compound & space group & case & method & remark & result \\
\hline
short-circuited TiN(111)/Hf0.5Zr0.5O2(001)/TiN(111) capacitor with a polar Pca2_1 film and Ti-terminated electrodes & - & 8 cation planes thick, ordered alloy, rock-salt TiN strained to fit the film, abrupt single-domain model, polarization counted from cubic fluorite, with 1/6 O removed for each outermost cation at its top interface, polarized toward the top interface & spin-polarized r2SCAN+rVV10 on geometries relaxed without spin & the same calculation in HSE06 missed its lab check; a band edge is near the Fermi level in r2SCAN+rVV10, so carriers may spill into the film & electron barrier (interface that the polarization points away from) 0.78 eV; electron barrier (interface that the polarization points toward) 0.29 eV; hole barrier (interface that the polarization points away from) 3.81 eV; hole barrier (interface that the polarization points toward) 4.29 eV \\
gas-phase reaction Ir(EtCp)(cod) → Ir(cod) + EtCp & - & cod: 1,5-cyclooctadiene & r2SCAN+rVV10//PBE0-D3(BJ) & not checked against measurements & reaction enthalpy at 298 K 451.3 kJ/mol \\
missing oxygen atom in amorphous Ga-Zn oxide with an Ga-to-Zn atomic ratio of 2:1 & - & number of atoms: 168, sample index: 1 & DD-PBE0 + transition-state theory with r2SCAN prefactors & a learned potential made the glass; not checked against measurements & log10 of the defect's diffusivity in cm²/s (at 100 °C, Fermi level at the conduction band minimum, with trapping at charge 0) -47.8; log10 of the defect's diffusivity in cm²/s (at 200 °C, Fermi level at the conduction band minimum, with trapping at charge 0) -37.8; log10 of the defect's diffusivity in cm²/s (at 300 °C, Fermi level at the conduction band minimum, with trapping at charge 0) -31.3; log10 of the defect's diffusivity in cm²/s (at 400 °C, Fermi level at the conduction band minimum, with trapping at charge 0) -26.7 \\
H2* → 2 H* on Cl-precovered Mo(110) (5.3 Cl/nm²) & - & 1.12 nm² surface supercell & RPBE//rev-vdW-DF2 & not checked against measurements & reaction energy (each species adsorbed separately) -0.99 eV \\
free-standing (100) slab of tetragonal (P42/nmc) HfO2 with 8 cation layers & - & indexed in a 3.6 × 3.6 × 5.2 Å basis, double-sided NH3 adsorption, 1 per side per 37 Å² cell & r2SCAN+rVV10 & not checked against measurements; it may have no barrier to the lower form; sensitive to the arrangement of H; only metastable; the k-mesh can miss a band edge & ionisation energy (mean of both faces) 5.74 eV; electron affinity (mean of both faces) 1.46 eV; calculated band gap (counting any surface states) 4.28 eV \\
Co at the symmetric (10-12)[1-210] tilt GB in Ru (hcp) & - & sitting substitutionally on Ru positions, solute excess counted as 2.92 solute atoms per nm² & LDA + Landauer transport & the same calculation in r2SCAN missed its lab check on pure metals' clean boundaries; what a magnetic solute adds depends strongly on the functional; the functionals differ on the solute's moment; may not be converged; its magnetic state is unsure & specific resistance of one spin channel alone (spin up) 0.988 fΩ m²; specific resistance of one spin channel alone (spin down) 0.988 fΩ m² \\
diamond cubic Si & - & defect pair of substitutional boron and substitutional platinum, charge -1, Cs symmetry, local vibrational mode: the highest of 3, mainly a stretch of Si-B & PBEsol at r2SCAN's lattice & - & harmonic wavenumber (64-site cell, one k-point) 710 cm-1 \\
wurtzite GaN & - & interstitial platinum, charge 0, atom: Ga with 2 N at 1.84 to 1.86 Å and 1 Pt at 2.20 Å, 2.2 Å from the defect & HSE06 ΔSCF on r2SCAN geometries & such values missed their lab check, which had only other elements & core-level Ga 2p binding-energy shift (relative to the perfect crystal) 0.57 eV \\
non-crystalline InGaZnO4 & - & O atom (bonded to 2 In and 1 Ga; 3.75 Å from the defect) at an O vacancy holding one H (charge +1; as H on metal; the missing O was bonded to 1 Ga and 2 Zn; nearest metals Ga at 1.7 Å, Zn at 2.2 Å, Zn at 2.3 Å, Ga at 3.2 Å and Ga at 3.4 Å) & HSE06 on r2SCAN geometries & such values missed their lab check; a learned potential made the glass & quadrupole coupling C_Q of ¹⁷O 4.69 MHz \\
amorphous SiO2 with 4.1 OH per 100 Å² of surface & - & tris(acetylacetonato)ruthenium adsorbed on a full inhibitor layer of bis(dimethylamino)dimethylsilane (bound by SiMe2(NMe2)2 + H* → SiC4H12N* + C2H7N; 2.1 per nm²), less one molecule per cell,, 1.45 nm² surface unit cell & transition-state theory on r2SCAN+rVV10 & not checked against measurements; one patch of a glass that a learned potential made; the reference layer relaxed to a lower form; the slab has a lower form; with estimated vibrations & Arrhenius activation energy of molecular desorption (250 °C) 1.10 eV; log10 of the prefactor of molecular desorption in s⁻¹ (250 °C) 19.3; log10 of the rate constant of molecular desorption in s⁻¹ (150 °C) 6.1; log10 of the rate constant of molecular desorption in s⁻¹ (250 °C) 8.7; log10 of the rate constant of molecular desorption in s⁻¹ (350 °C) 10.4 \\
non-crystalline Al2O3 layer over a non-crystalline InGaZnO4 underlayer & - & In atom (bonded to 4 O at 2.07 to 2.25 Å; 2.3 Å from the defect's centre; 5.9 Å into the amorphous InGaZnO4 from the interface) at an O vacancy (charge +2; 6.4 Å into the amorphous InGaZnO4 from the interface) in a stack & r2SCAN ΔSCF on HSE06 geometries & atoms' shifts narrowly missed their lab check; one small model of the interface; includes a wider rearrangement of the stack; atoms move off their sites; the defect has rebonded away from its first site & core-level In 3d binding-energy shift (relative to the same atom without the defect) 0.87 eV \\
Y2Al3Si2 & C2/m, #12 & r2SCAN-optimized geometry with lattice parameters b < c < a & HSE06 + Boltzmann transport with a constant relaxation time & the same calculation in r2SCAN missed its lab check on Hall coefficients for a constant mean free path & ordinary weak-field Hall coefficient at 295 K (negative if electron-like) (averaged over directions) 5.14 ×10⁻¹⁰ m³/C \\
CdS & P6_3mc, #186 & 1/3[-12-10](10-10) slip, interplanar spacing 2.40 Å at the slip plane & PBEsol on r2SCAN geometries & not checked against measurements & unstable stacking fault energy (relaxed only along the normal) 561 mJ/m² \\
dissociation of FeBr(CO)4 into Fe(CO)4 and Br in the gas phase & - & - & PBE0-D3(BJ)//ωB97X-D3(BJ) & not checked against measurements; a ground state's spin is unsure & bond dissociation energy at 0 K 2.65 eV \\
non-crystalline In-Ga oxide of metal composition In:Ga = 1:1 & - & O atom (bonded to 1 In and 3 Ga; 3.17 Å from the defect) at an O vacancy (charge 0; the missing O was bonded to 3 In and 1 Ga; nearest metals Ga at 1.7 Å, In at 2.0 Å, In at 2.5 Å, In at 2.7 Å and In at 3.2 Å) & r2SCAN & such values missed their lab check; a learned potential made the glass; it may ionize in a larger cell & quadrupole coupling C_Q of ¹⁷O -2.67 MHz; field-gradient asymmetry η 0.83 \\
the gas-phase dissociative ionization e⁻ + SnCl(OH)3 → SnCl(OH)2 + OH⁺ + 2 e⁻ & - & - & B2GP-PLYP-D3(BJ)//ωB97X-D3(BJ) & not checked against measurements & thermochemical threshold energy at 0 K 16.59 eV \\